PET-OMat-S (machine-learned potential) run on rhombohedral Zn₄Mg₃Te₇ [R3m] finished: Voigt–Reuss–Hill shear modulus = 15.77 GPa, Hill Young's modulus E_H = 41.64 GPa, C11 = 63.84 GPa, C12 = 28.21 GPa, C13 = 23.02 GPa, C33 = 71.82 GPa
MACE-MPA-0 (machine-learned potential) run on orthorhombic In₄IrPdLa₂ [Amm2] finished: Voigt–Reuss–Hill shear modulus = 24.86 GPa, Hill Young's modulus E_H = 66.74 GPa, Γ-point frequency of the computational cell's topmost phonon branch = 141.5 1/cm, mixing energy relative to LaIrIn₂ and LaPdIn₂ in the Cmcm structure = 1.990 meV per atom, polycrystalline Poisson's ratio ν (Hill average) = 0.342, polycrystalline P-wave velocity = 3.403 km/s
MACE-MPA-0 (machine-learned potential) run on hexagonal SnAgSr [P6₃/mmc] finished: Voigt–Reuss–Hill shear modulus = 19.70 GPa, Hill Young's modulus E_H = 49.10 GPa, C11 = 74.44 GPa, C12 = 29.25 GPa, C13 = 21.30 GPa, C33 = 30.94 GPa
MACE-MPA-0 (machine-learned potential) run on orthorhombic W₂TaSi₆ [C222] finished: Voigt–Reuss–Hill shear modulus = 181.8 GPa, Hill Young's modulus E_H = 454.1 GPa, polycrystalline Poisson's ratio ν (Hill average) = 0.249, polycrystalline P-wave velocity = 7.512 km/s, polycrystalline shear wave velocity = 4.341 km/s, θ_D^el = 599.3 K
MACE-MPA-0+D3(BJ) (machine-learned potential) run on Sr2ZrPdO6 [Fm-3m] finished: Voigt–Reuss–Hill shear modulus = 67.85 GPa, Hill Young's modulus E_H = 176.2 GPa, C11 = 283.4 GPa, C12 = 76.99 GPa, C44 = 50.93 GPa, Γ-point frequency of the computational cell's topmost phonon branch = 734.9 1/cm
MACE-MPA-0 (machine-learned potential) run on rhombohedral YBaTe₂ [R-3m] finished: Voigt–Reuss–Hill shear modulus = 24.54 GPa, Hill Young's modulus E_H = 62.21 GPa, C11 = 74.19 GPa, C12 = 22.97 GPa, C13 = 35.46 GPa, C33 = 65.69 GPa
PET-MAD-S 1.6+D3(BJ) (machine-learned potential) run on trigonal Sc₂Se₃ [P-3m1] finished: Voigt–Reuss–Hill shear modulus = 19.97 GPa, Hill Young's modulus E_H = 50.86 GPa, C11 = 102.8 GPa, C12 = 24.13 GPa, C13 = 16.16 GPa, C33 = 45.94 GPa
MACE-MPA-0 (machine-learned potential) run on monoclinic Au₂K₃CsAs₂ [Pm] finished: Voigt–Reuss–Hill shear modulus = 6.14 GPa, Hill Young's modulus E_H = 16.54 GPa, polycrystalline Poisson's ratio ν (Hill average) = 0.347, polycrystalline P-wave velocity = 2.284 km/s, polycrystalline shear wave velocity = 1.104 km/s, θ_D^el = 115.5 K
SevenNet-l3i5 (machine-learned potential) run on orthorhombic AlZnAsO [Pca2₁] finished: Voigt–Reuss–Hill shear modulus = 27.27 GPa, Hill Young's modulus E_H = 73.10 GPa, polycrystalline Poisson's ratio ν (Hill average) = 0.340, polycrystalline P-wave velocity = 5.029 km/s, polycrystalline shear wave velocity = 2.474 km/s, θ_D^el = 321.2 K
PET-OMat-S (machine-learned potential) run on tetragonal MoMn₂ [I4/mmm] finished: Voigt–Reuss–Hill shear modulus = 54.50 GPa, Hill Young's modulus E_H = 147.3 GPa, C11 = 206.2 GPa, C12 = 151.6 GPa, C13 = 127.5 GPa, C33 = 261.3 GPa
PBEsol run on rhombohedral Zn₂Hg₂Se₃Te [R3m] finished: Voigt–Reuss–Hill shear modulus = 18.54 GPa, Hill Young's modulus E_H = 49.84 GPa, C11 = 81.05 GPa, C12 = 39.41 GPa, C13 = 36.55 GPa, C33 = 93.07 GPa
MACE-MPA-0 (machine-learned potential) run on cubic AuScMg₂ [F-43m] finished: Voigt–Reuss–Hill shear modulus = 31.93 GPa, Hill Young's modulus E_H = 83.09 GPa, C11 = 89.34 GPa, C12 = 59.74 GPa, C44 = 53.08 GPa, polycrystalline Poisson's ratio ν (Hill average) = 0.301